Simulation summary

[TASK] cubic AlIrRuTi (F-43m), (1 1 0) surface plane, 10.7 Å thick film (remark: doubtful): electron work function = 4.24 eV
[DFT (PBEsol)] kesterite SnZnCu2S4, Si_Sn, Si doping level: 12.5%: calculated largest eigenvalue gap in the neighborhood of the Fermi level = 0.217 eV, calculated gap between the highest occupied and lowest unoccupied levels = 0.217 eV
[r²SCAN+SOC] hexagonal AuAgCa2As2 (P-6m2), (11-20) surface plane, 4.4 Å thick film (remark: doubtful: it includes the strain energy of another functional's geometry): surface energy γ = 0.87 J m-2
[r2SCAN meta-GGA] orthorhombic Sn2Ge8SeS5Te4 (Amm2): mean atomic volume = 24.8 Å³ per atom
[r2SCAN meta-GGA] D03 GaFe3, Cr_Fe (next to 8 Fe), 1/24 substitution: unit-cell parameter a = 5.800 Å, mean distance between the dopant and its 8 nearest neighbours = 2.527 Å, relative change in volume per atom = 0.284 %
[HSE06 hybrid DFT] orthorhombic SiO2 (Ibam), vanadium on the Si site (site 2 of 2), 1/12 substitution: energy of substitution = 1.61 eV
[SCAN+rVV10] rhombohedral CoMgO3 (R-3): magnetic moment per atom = 0.20 Bohr magnetons per atom
[r2SCAN meta-GGA] monoclinic Sn4Cu2Sr3 (C2/m), (1 1 0) surface plane, 8.5 Å thick film: calculated band gap E_g = 0.00 eV
[HSE06 hybrid DFT] triclinic In5Cu10B5As2S18 (P1), far configuration (remark: doubtful: it includes the strain energy of another functional's geometry): E_int of the pair (< 0 for attraction) = 0.339 eV
[r2SCAN meta-GGA] SrPtIn4 (Cmcm), (110) surface, 4.4 Å film: surface energy γ = 0.81 J m-2
[rVV10] monoclinic ReWS2Te2 (Cm): ΔH_f = -0.29 eV per atom
[HSE06 hybrid DFT] monoclinic AgSr2 (C2/m), (0 0 1) surface plane, 7.5 Å thick film: calculated band gap E_g = 0.00 eV
[HSE06 hybrid DFT] cubic Cu3MnTe4 (P-43m), Mn_Te[0], supercell of 32 atoms: total spin magnetic moment of the cell = 15.86 μB, maximum spin magnetic moment on a single atom = 4.540 μB
[PET-OMAD-S (machine-learned potential)] orthorhombic Cu4Hf3Si4 (Immm): ΔH_f = -0.58 eV per atom
[r2SCAN meta-GGA] tetragonal CuZrSiAs (P4/nmm): mean atomic volume = 16.2 Å³ per atom
[SCAN+rVV10] CuK2O2, (110)-oriented slab, roughly 11 angstroms thick, using the ordered phase's crystallographic axes, outermost copper atoms replaced by mercury: valence band maximum below the vacuum level = 3.87 eV
[DFT (PBEsol)] rhombohedral ZnCd3MgTe5 (R3m): second-order elastic constant C13 = 28.11 GPa, second-order elastic constant C33 = 70.92 GPa, second-order elastic constant C44 = 12.24 GPa, VRH Poisson's ratio = 0.344, longitudinal wave velocity of the polycrystalline aggregate = 3.360 km s⁻¹, transverse acoustic velocity v_T in polycrystalline form = 1.639 km s⁻¹
[DFT (PBEsol)] L10 IrNb, Pd_Ir, 1/16 substitution: energy of substitution = 0.30 eV
[r2SCAN meta-GGA] LiAg2SbSe4 (I-4), Cd substituting for Ag (site 2 of 2), 1 in 8: unit-cell parameter a = 6.046 Å, lattice constant c = 11.80 Å, mean distance between the dopant and its 4 nearest neighbours = 2.675 Å, relative change in volume per atom = 1.058 %
[HISS] hexagonal CuScGe (P-62m), In_Ge (next to 6 Cu and 3 Sc), In doping level: 5.56%: density of electronic states g(E) within roughly 0.4 eV on either side of the Fermi level = 0.133 states/eV per atom
[MS1] hexagonal Ga2CuHf6 (P-62m), Si_Ga, 1/6 substitution: density of electronic states g(E) within roughly 0.4 eV on either side of the Fermi level = 0.928 states/eV per atom
[PET-MAD-S 1.6 (machine-learned potential)] trigonal Cd2RaAs2 (P-3m1): B_0 = 45 GPa
[HSE06 hybrid DFT] cubic Ge3P4 (P-43m), Si_Ge, 1/24 substitution: calculated largest eigenvalue gap in the neighborhood of the Fermi level = 0.739 eV, calculated gap between the highest occupied and lowest unoccupied levels = 0.739 eV
[HSE06 hybrid DFT] tetragonal AlPt2Ti2Sb (I-42d): calculated band gap E_g = 1.52 eV